Calculated properties

clean amorphous InGaZnO4 surface, O atom (in C6H15O3Si; bonded to C and Si, and to Zn of the surface) of reacted Si(OEt)4 (split into C6H15O3Si (on O and Zn) and C2H5O (on Zn)), adsorption density 0.86 nm⁻²
functional: HSE06 ΔSCF on r²SCAN+rVV10 geometries
remark: not checked against measurements; one small patch, and a learned potential made the glass; other products may be lower
ΔEB(O 1s) relative to O bound to C and Si in gaseous Si(OC₂H₅)₄: 1.05 eV

amorphous Ga-Zn oxide (Ga:Zn = 5:1), O atom (neighbours Ga at 1.88 Å (which has 5 O), Ga at 1.88 Å (4 O), Ga at 1.97 Å (5 O)), defect-free, quenched sample 1
functional: LAK ΔSCF on r²SCAN geometries
remark: not checked against measurements; a learned potential made the glass
XPS chemical shift ΔEb of the O 1s level relative to its mean in the defect-free film: 0.32 eV